formula	symmetry	case	functional	remark	distance from Er to C (the 2 nearest C) [Å]	stretching force constant between Er and C (the 2 nearest C) [eV/Å²]	distance from Er to C (the 3rd to 4th nearest C) [Å]	stretching force constant between Er and C (the 3rd to 4th nearest C) [eV/Å²]
C	Fd-3m	Er on C's site, charge +1	r2SCAN	rough, as its electronic state depends on the k-points; its structure depends on the supercell's size	1.92	33.6	2.05	23.9